Simulation summary

Li4Sc3InS8 in R-3m by r²SCAN → formation energy from the elements -1.78 eV/atom
Sr2MgRh4Bi3 in P-4m2 by r²SCAN → plasma frequency ωp 3.40 eV, Fermi velocity vF (rms) 4.15 ×10⁵ m/s, ρλ 19.6 ×10⁻¹⁶ Ω m², lowest free-carrier plasma energy 3.02 eV, largest intraband plasma frequency 3.57 eV, resistivity × MFP along the best axis 16.9 ×10⁻¹⁶ Ω m²
Ni4As3SeS4 in R3 by HSE → calculated energy band gap 0.00 eV
Er3AmS6 in P21/m by r²SCAN → total magnetic moment without the 4f contribution 6 μB per formula unit, magnetization excluding 4f moments 0.30 T
CaAc2Si2 in P4/mbm by r²SCAN → calcium electric field gradient (Vzz) 0.88 ×10²¹ V/m², asymmetry parameter of the electric field gradient at Ca 0.00, modulus of the calcium nuclear quadrupole coupling e²Qq/h 0.870 MHz, highest pure quadrupole resonance frequency of calcium 0.186 MHz, actinium electric field gradient (Vzz) 23.3 ×10²¹ V/m², asymmetry parameter of the electric field gradient at Ac 0.15
Sr4Zn3F14 in P-62m by r2SCAN shifted to the HSE06 gap → n∞ 1.49, optical permittivity ε_opt 2.23, real part of the complex refractive index at 589 nm 1.50, long-wavelength Δn 0.001, birefringence Δn at 589 nm 0.001, νd 100
NH4B3H8 in Cmcm by r2SCAN+rVV10 → N–H nearest-neighbor distance 1.02 Å, H–B nearest-neighbor distance 1.20 Å
CaNi2As2 in I4/mmm by r²SCAN → 3d-projected electron count per Ni site in the occupied bands 9.0, occupied Ni 3d band center relative to the Fermi level -2.07 eV, 4s-projected electron count per As site in the occupied bands 1.7, occupied As 4s band center relative to the Fermi level -12.10 eV, 4p-projected electron count per As site in the occupied bands 4.0, occupied As 4p band center relative to the Fermi level -4.40 eV
MnCrTiO6 in P42nm by r2SCAN+U shifted to the HSE06 gap → ordinary index no at 589 nm (E ⊥ c) 3.01, nc(589 nm) 3.71
ZrNAt in Pmmn by r2SCAN+rVV10 → atomic volume 25.3 Å^3/atom
Ba2La3Ti3NbO15 in P3c1 by r2SCAN shifted to the HSE06 gap → n∞ 2.17, optical permittivity ε_opt 4.72, real part of the complex refractive index at 589 nm 2.23, long-wavelength Δn 0.126, birefringence Δn at 589 nm 0.139, νd 28
MgBr2 in R-3m by r2SCAN+rVV10 → basal-plane hole effective mass 4.7 m₀, effective mass of holes in the c direction 0.54 m₀